Computed values

BAlN2 (space group No. 31)
functional: PBEsol
average ε_∞: 4.845
directionally averaged long-wavelength refractive index: 2.201

CaMg2P2O8 (space group No. 160)
functional: PBEsol
average ε_∞: 3.159
directionally averaged long-wavelength refractive index: 1.777
birefringence (n_e − n_o): 0.024

ordered TiPtSi0.25Ge0.75 (space group No. 215)
functional: PBEsol
remark: doubtful
average ε_∞: 18.93
directionally averaged long-wavelength refractive index: 4.350

ordered Al0.5In0.5N (space group No. 8)
functional: PBE
remark: doubtful
average ε_∞: 6.294
directionally averaged long-wavelength refractive index: 2.509

ordered K1.5Na0.5SeO3 (space group No. 147)
functional: PBEsol
average ε_∞: 2.771
directionally averaged long-wavelength refractive index: 1.665
birefringence (n_e − n_o): -0.068

Sc3Al2N5 (space group C2/m)
functional: PBEsol
average ε_∞: 8.750

ordered AlAs0.25P0.75 (space group No. 215)
functional: PBEsol
remark: doubtful
average ε_∞: 8.609
directionally averaged long-wavelength refractive index: 2.934

ordered KTa0.5Nb0.5O3 (space group No. 123)
functional: PBEsol
average ε_∞: 5.997
directionally averaged long-wavelength refractive index: 2.449
expt.: KTa0.5Nb0.5O3 (alloy): refractive index = 2.275 (film, at 488 nm)